{"formula": "Li2ScYSe4", "sg": "P2/m", "xc": "r²SCAN", "remark": "doubtful", "average electron effective mass [m₀]": 0.56}
{"formula": "rhombohedral ScZn2SbS6", "sg": "R3", "xc": "r²SCAN", "remark": "doubtful", "average electron effective mass [m₀]": 0.71}
{"formula": "monoclinic Cd2HfO4", "sg": "C2/m", "xc": "r²SCAN", "average electron effective mass [m₀]": 0.30}
{"formula": "MgHgS2", "sg": "Cm", "xc": "TASK", "remark": "doubtful", "average electron effective mass [m₀]": 0.37}
{"formula": "orthorhombic CaSn2Te3", "sg": "Immm", "xc": "HLE17", "remark": "doubtful", "average electron effective mass [m₀]": 0.16}
{"formula": "cubic SrSnF6", "sg": "Fm-3m", "xc": "LDA", "average electron effective mass [m₀]": 0.69}
{"formula": "monoclinic Sc5YN6", "sg": "P2/m", "xc": "r²SCAN", "remark": "doubtful", "average electron effective mass [m₀]": 0.23}
{"formula": "orthorhombic PbMgSnS3", "sg": "Imm2", "xc": "AM05", "average electron effective mass [m₀]": 0.24}
{"formula": "tetragonal Cd3SnSe4", "sg": "I-42m", "xc": "LDA", "average electron effective mass [m₀]": 0.29}
{"formula": "orthorhombic Mg3STe2", "sg": "Imm2", "xc": "BEEF-vdW", "average electron effective mass [m₀]": 0.21}
{"formula": "Rb2Na2HfTe4", "sg": "C222", "xc": "rev-vdW-DF2", "average electron effective mass [m₀]": 1.12}
{"formula": "Pb4CdS5", "sg": "I4/m", "xc": "BLYP", "remark": "doubtful", "average electron effective mass [m₀]": 0.27}
{"formula": "rhombohedral Cd4ZnS5", "sg": "R3m", "xc": "optB88-vdW", "average electron effective mass [m₀]": 0.12}
{"formula": "monoclinic LaYTa2O8", "sg": "C2", "xc": "SG4", "average electron effective mass [m₀]": 1.35}
{"formula": "ZnGa2SnN4", "sg": "Pmm2", "xc": "r²SCAN", "remark": "doubtful: the gap is so narrow that the bands may be inverted", "average electron effective mass [m₀]": 0.08}
{"formula": "CsKAgAs", "sg": "Ama2", "xc": "HSE06", "average electron effective mass [m₀]": 0.26}
{"formula": "cubic Cs2ZnPbCl6", "sg": "Fm-3m", "xc": "PBEsol+D3(BJ)", "average electron effective mass [m₀]": 0.33}
{"formula": "orthorhombic Ca2ZnPAs", "sg": "Cmc21", "xc": "r²SCAN", "average electron effective mass [m₀]": 0.34}
{"formula": "Na2Ga2OSe3", "sg": "C2", "xc": "HISS", "average electron effective mass [m₀]": 0.25}
{"formula": "triclinic BaCaGe4S10", "sg": "P1", "xc": "PBEsol", "average electron effective mass [m₀]": 0.37}
{"formula": "monoclinic Na2ZnGeSe4", "sg": "Pc", "xc": "r²SCAN", "average electron effective mass [m₀]": 0.30}
{"formula": "rhombohedral Mg3CdSe2Te2", "sg": "R3m", "xc": "PBEsol", "average electron effective mass [m₀]": 0.14}
{"formula": "trigonal MgCd2Zn3Se6", "sg": "P3m1", "xc": "r²SCAN", "average electron effective mass [m₀]": 0.13}
{"formula": "Mg6ZnO7", "sg": "I4/mmm", "xc": "PBEsol", "average electron effective mass [m₀]": 0.40}
{"formula": "cubic LiTiPtAl", "sg": "F-43m", "xc": "PBEsol", "average electron effective mass [m₀]": 0.71}
{"formula": "hexagonal Rb2AgCuTe2", "sg": "P-6m2", "xc": "r²SCAN", "average electron effective mass [m₀]": 0.12}
{"formula": "monoclinic Zn3AsI3", "sg": "Pm", "xc": "MS-PBEl", "average electron effective mass [m₀]": 0.16}
{"formula": "triclinic B5P2AsBiSb", "sg": "P1", "xc": "HLE17", "remark": "doubtful", "average electron effective mass [m₀]": 0.33}
{"formula": "Rb4AuCl3", "sg": "Cmmm", "xc": "PBEsol", "remark": "doubtful", "average electron effective mass [m₀]": 0.61}
{"formula": "orthorhombic BaSeBr", "sg": "Immm", "xc": "PBEsol", "average electron effective mass [m₀]": 0.50}
{"formula": "monoclinic TlIn4Br3I2", "sg": "C2/m", "xc": "LDA", "average electron effective mass [m₀]": 0.21}
{"formula": "monoclinic BaSr2CaSe4", "sg": "P2/m", "xc": "GLLB-SC", "remark": "doubtful", "average electron effective mass [m₀]": 0.42}